DFT results

Boltzmann equation in the hybrid HSE06 predicts that monoclinic titanium(IV) carbonate (Ti(CO3)2) in P2_1/c has a HSE06 average phonon linewidth-to-frequency ratio at 300 K of 16.3 %.
Boltzmann equation in the hybrid HSE06 gives cubic Ba6 O8 Th1 in Fm-3m a HSE06 average phonon linewidth-to-frequency ratio at 300 K of 9.0 %.
Boltzmann equation in the hybrid HSE06 gives hexagonal In1 N1 Sc2 in P6_3/mmc a HSE06 average phonon linewidth-to-frequency ratio at 300 K of 0.9 %.